DFT results

DD-RSH-CAM predicts that a gallium dopant on a molybdenum site in 2H-MoS2 has a minimum Ga–S interatomic distance in charge state 0 of 2.44 Å, a Ga displacement from the ideal lattice site, charge state 0 of 0.04 Å, a minimum Ga–S interatomic distance in charge state -1 of 2.43 Å, a Ga displacement from the ideal lattice site, charge state -1 of 0.04 Å, a minimum Ga–S interatomic distance in charge state -2 of 2.40 Å and a Ga displacement from the ideal lattice site, charge state -2 of 0.04 Å.